| formula | space group | functional | powder d [pm/V] | largest d with pump and harmonic polarised alike [pm/V] | Miller ratio [pm/V] |
|---|---|---|---|---|---|
| C12H22CaO14 | C2 | r²SCAN | 0.25 | 0.41 | 0.072 |
| N-melilite (Y2Si3O3N4) | - | r²SCAN | 2.27 | 3.10 | 0.071 |
| AgCu2PS4 | Pmn21 | r²SCAN | 12.6 | 21.2 | 0.040 |
| alpha-gallium orthophosphate | P3_121, trigonal | r²SCAN | 0.65 | 0.94 | 0.157 |